Formula	Case	Method	Remark	Result
InGaZnO4 (amorphous, quench rate = 270 K/ps)	O atom (bonded to 1 In, 2 Ga and 1 Zn; to 1 In, 1 Ga and 1 Zn without the defect; 2.67 Å from the defect) at an O vacancy with one H 4.0 Å away (charge +1; as H on metal; the missing O was bonded to 1 In and 2 Zn; the metals nearest to the vacant site are Zn at 1.8 Å, In at 2.2 Å, Zn at 2.3 Å, In at 2.8 Å and Ga at 3.1 Å)	DFT (r2SCAN)	such values missed their lab check; a learned potential made the glass; includes a lasting rearrangement of the glass	¹⁷O C_Q -3.81 MHz; quadrupolar asymmetry parameter η_Q 0.70
amorphous In-Zn oxide (In:Zn = 5:1)	O atom (bonded to 3 In and 1 Zn; 3.11 Å from the defect) at an O vacancy holding two H (charge +2; as one H on metal and a hydroxyl; the missing O was bonded to 3 In; nearest metals In at 1.9 Å, In at 2.2 Å, In at 2.7 Å, In at 3.1 Å and In at 3.3 Å)	HSE06 on r2SCAN geometries	such values missed their lab check; a learned potential made the glass	¹⁷O C_Q 2.30 MHz
amorphous InGaZnO_x (In/Ga/Zn molar ratio 1/3/2)	O atom (bonded to 3 Ga; 3.02 Å from the defect) at an O vacancy (charge +2; the missing O was bonded to 1 In, 1 Ga and 2 Zn; nearest metals Ga at 1.9 Å, Zn at 2.3 Å, Zn at 2.3 Å, In at 2.8 Å and Zn at 3.4 Å)	HSE06 on r2SCAN geometries	such values missed their lab check; a learned potential made the glass	¹⁷O C_Q 6.41 MHz
indium gallium oxide (amorphous, 2 In per 1 Ga)	O atom (bonded to 3 In and 1 Ga; 3.72 Å from the defect) at an O vacancy holding one H (charge +1; as H on metal; the missing O was bonded to 4 In; nearest metals In at 2.2 Å, In at 2.2 Å, In at 2.4 Å, In at 2.6 Å and In at 3.6 Å)	DFT (r2SCAN)	such values missed their lab check; a learned potential made the glass	¹⁷O C_Q -1.37 MHz; quadrupolar asymmetry parameter η_Q 0.62
amorphous InGaZnO_x (In/Ga/Zn molar ratio 1/4/1)	O atom (bonded to 2 Ga and 1 Zn; 2.90 Å from the defect) at an O vacancy holding two H (charge 0; as two H on metals; the missing O was bonded to 1 In, 1 Ga and 1 Zn; nearest metals Ga at 1.7 Å, Zn at 2.1 Å, In at 2.3 Å, Ga at 3.3 Å and Ga at 3.7 Å)	DFT (r2SCAN)	such values missed their lab check; a learned potential made the glass	¹⁷O C_Q 6.42 MHz; quadrupolar asymmetry parameter η_Q 0.34
amorphous In-Ga-Zn oxide (In:Ga:Zn = 2:3:1)	O atom (bonded to 3 Ga; to 3 Ga and 1 Zn without the defect; 2.38 Å from the defect) at an O vacancy holding one H (charge +1; as H on metal; the missing O was bonded to 3 In and 1 Ga; nearest metals In at 2.3 Å, In at 2.4 Å, Ga at 2.4 Å, In at 2.5 Å and Ga at 2.8 Å)	LAK on r2SCAN geometries	such values missed their lab check; a learned potential made the glass	¹⁷O C_Q 5.47 MHz
amorphous InGaZnO_x (In/Ga/Zn molar ratio 4/1/1)	O atom (bonded to 2 In and 1 Ga; 2.95 Å from the defect) at interstitial H (charge -1; as H on metal; nearest metals Zn at 1.8 Å, In at 1.8 Å, Zn at 3.2 Å, Ga at 3.4 Å and Ga at 3.7 Å)	DFT (r2SCAN)	such values missed their lab check; a learned potential made the glass; usually not the lowest form at this charge; includes a lasting rearrangement of the glass; the sign means little, as η is near 1	¹⁷O C_Q 3.45 MHz; quadrupolar asymmetry parameter η_Q 0.92
amorphous-phase In2O3	O atom (bonded to 3 In at 2.07 to 2.16 Å), pristine structure from quench run 7	DFT (r2SCAN)	such values missed their lab check; a learned potential made the glass	¹⁷O C_Q 5.07 MHz; quadrupolar asymmetry parameter η_Q 0.23
amorphous-phase Ga2O3	O atom (bonded to 3 Ga; 2.43 Å from the defect) at an O vacancy holding two H (charge +2; as one H on metal and a hydroxyl; the missing O was bonded to 3 Ga; nearest metals Ga at 1.9 Å, Ga at 2.3 Å, Ga at 2.5 Å, Ga at 2.7 Å and Ga at 2.9 Å)	LAK on r2SCAN geometries	such values missed their lab check; a learned potential made the glass	¹⁷O C_Q 4.70 MHz
gallium zinc oxide (amorphous, 1 Ga per 1 Zn)	O atom (bonded to 2 Ga and 2 Zn; 3.74 Å from the defect) at interstitial H (charge -1; as a hydroxyl; nearest metals Ga at 2.5 Å, Zn at 2.6 Å, Zn at 2.8 Å, Zn at 2.8 Å and Ga at 3.1 Å)	DFT (r2SCAN)	such values missed their lab check; a learned potential made the glass; metals trap two of the electrons; includes a lasting rearrangement of the glass; the sign means little, as η is near 1	¹⁷O C_Q 1.80 MHz; quadrupolar asymmetry parameter η_Q 0.97
amorphous InGaZnO_x (In/Ga/Zn molar ratio 2/1/3)	O atom (bonded to 1 In, 1 Ga and 2 Zn; to 1 In, 1 Ga and 1 Zn without the defect; 2.81 Å from the defect) at an O vacancy holding one H (charge -1; as H on metal; the missing O was bonded to 2 In, 1 Ga and 1 Zn; nearest metals In at 1.8 Å, In at 2.2 Å, Ga at 2.4 Å, Zn at 2.8 Å and Zn at 3.4 Å)	LAK on r2SCAN geometries	such values missed their lab check; a learned potential made the glass; it may ionize in a larger cell; metals trap two of the electrons, and in HSE06 such forms are almost never as stable as charge +1; includes a lasting rearrangement of the glass	¹⁷O C_Q 3.74 MHz
amorphous InGaZnO_x (In/Ga/Zn molar ratio 1/2/1)	O atom (bonded to 1 In and 3 Zn at 1.92 to 2.18 Å), pristine structure from quench run 7	HSE06 on r2SCAN geometries	such values missed their lab check; a learned potential made the glass	¹⁷O C_Q -2.57 MHz
gallium zinc oxide (amorphous, 1 Ga per 5 Zn)	O atom (bonded to 1 Ga and 2 Zn; 3.14 Å from the defect) at an O vacancy holding one H (charge -1; as H on metal; the missing O was bonded to 4 Zn; nearest metals Zn at 1.9 Å, Zn at 2.0 Å, Zn at 2.1 Å, Zn at 2.2 Å and Zn at 3.4 Å)	HSE06 on r2SCAN geometries	such values missed their lab check; a learned potential made the glass; it may ionize in a larger cell; metals trap two of the electrons, and in HSE06 such forms are almost never as stable as charge +1	¹⁷O C_Q 3.64 MHz
amorphous InGaZnO_x (In/Ga/Zn molar ratio 3/2/1)	O atom (bonded to 2 In and 1 Ga; 2.62 Å from the defect) at interstitial H (charge -1; as a hydroxyl; nearest metals In at 2.6 Å, In at 2.6 Å, Ga at 2.7 Å, In at 2.7 Å and Ga at 3.0 Å)	DFT (r2SCAN)	such values missed their lab check; a learned potential made the glass; it may ionize in a larger cell; metals trap two of the electrons, and in HSE06 such forms are almost never as stable as charge +1	¹⁷O C_Q 5.72 MHz; quadrupolar asymmetry parameter η_Q 0.26
amorphous InGaZnO_x (In/Ga/Zn molar ratio 3/1/2)	O atom (bonded to 4 In; 3.78 Å from the defect) at interstitial H (charge +1; as a hydroxyl; nearest metals Ga at 2.3 Å, In at 2.7 Å, In at 2.7 Å, In at 2.9 Å and In at 2.9 Å)	LAK on r2SCAN geometries	such values missed their lab check; a learned potential made the glass; includes a lasting rearrangement of the glass	¹⁷O C_Q 2.51 MHz
indium gallium oxide (amorphous, 1 In per 5 Ga)	O atom (bonded to 3 Ga; 3.18 Å from the defect) at an O vacancy (charge +2; the missing O was bonded to 3 Ga; nearest metals Ga at 1.6 Å, Ga at 2.4 Å, Ga at 3.1 Å, In at 3.3 Å and Ga at 3.6 Å)	LAK on r2SCAN geometries	such values missed their lab check; a learned potential made the glass; includes a lasting rearrangement of the glass	¹⁷O C_Q 5.29 MHz